With PBE, we obtain for the V_N⁰ defect (site 5 of 8) in Ge₃Si₃N₈ (space group Pm) (28-atom cell) (remark: doubtful) a net spin moment of the cell of 0.167 μB and a largest spin moment on one atom of 0.024 μB.
With LDA, we obtain for the Se_Te⁰ defect (site 2 of 4) in SnGe₄SeTe₄ (space group Cm) (30-atom cell, from the pure elements) a formation energy of -0.17 eV.